| Crystal | Space group | Theory | Calculated density [g/cm^3] | Energy relative to the most stable decomposition products [meV atom⁻¹] | Atomisation energy per atom [eV atom⁻¹] | D(E_F) [per eV per atom] |
|---|---|---|---|---|---|---|
| hexagonal La₂AuN | P6₃/mmc | r2SCAN | 8.66 | 152 | 5.08 | 0.79 |